First-principles data

L12 TiIr3 in Pm-3m, (111) surface, 8.9 Å film by PBEsol+DMFT => largest long-lived d-shell local moment in the paramagnetic state 0.105 Bohr magnetons, instantaneous d-shell moment (maximum over sites) 1.564 Bohr magnetons, m*/m_band 1.026
MnFePdNi in Cm, neutral vacancy on the Pd sublattice, 32-atom cell by PBEsol+DMFT => largest long-lived d-shell local moment in the paramagnetic state 2.670 Bohr magnetons, instantaneous d-shell moment (maximum over sites) 3.131 Bohr magnetons
Mg5Sb in Cmmm, Li substituting for Mg (site 2 of 3), 1 in 30 by r2SCAN+rVV10 => DOS near EF (about ±0.4 eV) 0.362 states/eV per atom
La2IrAg(11-20) slab in R-3m, 4.2 Å film by GGA-PBEsol => workfunction 3.11 eV
Sr2Ga2Ge in C2/m, (010) surface, 6.3 Å film by r²SCAN => surface energy γ 0.77 J/m2
CuSn2GaO4 in C2/m, (100) surface, 16.9 Å film by HSE => surface energy γ 0.16 J/m2
Ba3InSe4Cl in I4/mcm, neutral vacancy on the Ba sublattice (9-fold site), 36-atom cell, from the pure elements by r2SCAN+rVV10 => E_form 7.10 eV
CoSn4(100) slab in P4/nbm, 12.4 Å film by GGA-PBEsol => workfunction 4.17 eV
MgRuRhSi(110) slab in F-43m, 6.3 Å film by r²SCAN => mean nearest-neighbor separation 2.501 Å, slab thickness between the outermost nuclei 5.042 Å, min. internuclear distance 2.460 Å
Cu2In(001) slab in Cmcm, 4.3 Å film by HSE (remark: doubtful: it includes the strain energy of another functional's geometry) => surface energy γ 0.86 J/m2
SnGe5Se3Te3 in Cm, In substitutional on Ge (site 2 of 5), 20% In by HSE => calculated energy gap between occupied and unoccupied states 0.000 eV
Sr2YAsO6 in R-3, neutral vacancy on the Sr sublattice, 30-atom cell by r2SCAN+D3(BJ) => total spin moment per cell 2 Bohr magnetons, maximum local spin moment 0.314 Bohr magnetons
TiPtS3Te in P3m1, As substitutional on S (site 3 of 3), 8.33% As by vdW-DF3-opt2 => DOS near EF (about ±0.4 eV) 0.496 states/eV per atom
FeCo3Ga4 in P4/mmm, Al substituting for Ga (next to 4 Co and 4 Fe), 25% Al by HSE => DOS near EF (about ±0.4 eV) 0.352 states/eV per atom, spin polarization near the Fermi level -38.15 %, total spin moment per cell 5.983 Bohr magnetons, maximum local spin moment 2.802 Bohr magnetons
Ca2PdCuP2 in Amm2 by r²SCAN => cell volume per atom 19.2 Å3/atom
RbMgBi in P4/nmm by OFR2 => calculated electronic band gap 0.70 eV
platinum(II) sulfide in P4_2/m, Ca substitutional on Pt (site 3 of 3), 3.12% Ca by r2SCANh => calculated widest band gap in the vicinity of the Fermi level 1.159 eV, calculated energy gap between occupied and unoccupied states 1.159 eV [observed: undoped PtS (P42/mmc): optical gap 0.8 eV (300 K, direct)]
Mo3WOs2Te8 in P1 by mBEEF => hole effective mass (harmonic mean over directions) 0.511 m_e
MgAl2Se4 in I-42m by GGA-PBEsol => calculated electronic band gap 2.01 eV
YGe2NbO8 in I-4m2, Ga substituting for Ge (site 1 of 2), 1 in 8 by r²SCAN => a-axis lattice constant 6.770 Å, c-axis lattice parameter 6.279 Å, mean dopant-site bond length (CN = 4) 1.844 Å, lattice volume change on a per-atom basis 0.503 %
WC-type tantalum nitride, As substitutional on N, 1 in 18 by HSE => DOS near EF (about ±0.4 eV) 0.030 states/eV per atom
FeCo3Pd2 in P-3m1, (10-10) surface, 4.5 Å film by HSEsol (remark: doubtful: the run may have ended in a false, metastable or unconverged electronic or spin state) => workfunction 4.71 eV
ZrNbGa in I4/mmm, Zn substitutional on Ga, 1 in 10 by GGA-PBEsol => DOS near EF (about ±0.4 eV) 0.797 states/eV per atom
Cs2Ni3S4 in P63/mmc, Br substituting for S (site 1 of 2), 1 in 16 by GGA-PBEsol (remark: doubtful: the moment doesn't fit the electron count, so bands are partly filled on this k-mesh) => total spin moment per cell 0.888 Bohr magnetons, maximum local spin moment 0.188 Bohr magnetons